Simulation summary

[r²SCAN] 4H-carborundum (P63mc, no. 186), defect pair of Si-site Mg and an interstitial O atom (Mg_Si–O_i), 4H polytype, charge -2, on the Si site with 4 C at 1.88 to 1.89 Å and the C site with 4 Si at 1.88 to 1.90 Å, atom: O with 1 C at 1.42 Å, 1 Si at 1.60 Å and 1 Mg at 1.89 Å, part of the defect: ground-state Bader charge of O = -1.46 e
[r2SCAN on r2SCAN+rVV10 geometries] hydroxyl-terminated beta-Ga2O3 (010) surface carrying 5.8 OH/nm² at terminal sites and 5.8 OH/nm² at bridging sites, surface O atom (bonded to 2 Ga, and to Zn of the adsorbate; 2.0 Å below the adsorbate-free surface's top heavy atom) beside the adsorbed product of the step O-ZnEt* + H2O → O-Zn(OH)* + C2H6 (earlier: ZnEt2 binds at O-H and loses Et as C2H6), coverage 0.73 per nm² (remark: the product may have lower forms): ground-state Bader charge of O = -1.30 e, net Bader charge of the core-ionized oxygen atom, core-hole charge included = -0.77 e